r²SCAN+rVV10//rev-vdW-DF2 gives the loss of one Br atom from adsorbed SiH3Br to the Mo(110) surface, leaving SiH3* and Br* (remark: the same calculation in rev-vdW-DF2 missed its lab check; it probably has a faster way to split; no saddle, as the path falls straight to the products) an energy of the proposed path's top above the adsorbed reactant of 0.09 eV and an energy of the proposed path's top relative to the gas-phase reactant of -2.78 eV.
optB88-vdW//rev-vdW-DF2 gives the loss of one H atom from adsorbed SiHOH to the Ru(0001) surface, leaving SiOH* and H* (remark: the same calculation in rev-vdW-DF2 missed its lab check; a bond is so stretched that an adsorbate may be little more than its pieces; no saddle was found on the path) an energy of the proposed path's top above the adsorbed reactant of 0.00 eV.
RPBE//rev-vdW-DF2 gives the loss of one H atom from adsorbed CH3C(O)NCH to the Ir(111) surface, leaving CH3C(O)NC* and H* (remark: no saddle, as the path falls straight to the products) an energy of the proposed path's top above the adsorbed reactant of 0.33 eV.